| compound | space group | system | theory | result |
|---|---|---|---|---|
| Nb3Ni2 | P63/mmc | +1.12% shear strain between [11-20] and [0001] | HSE06 hybrid DFT | average DOS within approximately ±0.2 eV of the Fermi level 0.733 states/eV per atom; strain-induced change in total energy 0.485 meV per atom; shearing stress 0.858 GPa |
| Ba3BiO | Pm-3m | +2% biaxial strain in (111), no Poisson relaxation | HSE06 hybrid DFT | average DOS within approximately ±0.2 eV of the Fermi level 0.507 states/eV per atom |
| MgLa3Ru | Pm-3m | -0.5% equibiaxial strain in (001) | DFT (PBEsol) | average DOS within approximately ±0.2 eV of the Fermi level 0.940 states/eV per atom; strain-induced change in total energy 0.530 meV per atom; mean in-plane stress (negative in compression) -0.479 GPa |
| Pd3Cd | Pm-3m | - | DFT-LDA | average DOS within approximately ±0.2 eV of the Fermi level 0.905 states/eV per atom |
| TiMoMgC | P63mc | keeping the TiMoInC lattice | HSE06 hybrid DFT | average DOS within approximately ±0.2 eV of the Fermi level 0.493 states/eV per atom |
| Hf3AuN | Pm-3m | -2% biaxial strain in the (110) plane | OFR2 | average DOS within approximately ±0.2 eV of the Fermi level 0.551 states/eV per atom; strain-induced change in total energy 13.75 meV per atom; mean in-plane stress (negative in compression) -6.823 GPa |
| MoCl3 | Pm-3m | at 1 GPa | SCAN | average DOS within approximately ±0.2 eV of the Fermi level 1.113 states/eV per atom; mean Fermi speed 3.704 10⁵ m/s |
| HfZr3Mo2Si4 | Amm2 | - | DFT (PBEsol) | average DOS within approximately ±0.2 eV of the Fermi level 0.349 states/eV per atom |